When Pnma calcium zirconate (100)/Pm3̄m Na₃OCl (110) is calculated with r²SCAN+rVV10, the work of separation is 0.92 J/m², the shortest distance across is 1.99 Å and the interface dipole is 2.40 eV. We ran r²SCAN+rVV10 on Pca2₁ hafnium oxide (100)/R3̄ antimony triiodide (101̄1) and found that its work of separation is 0.48 J/m², its shortest distance across is 2.01 Å and its interface dipole is -0.21 eV.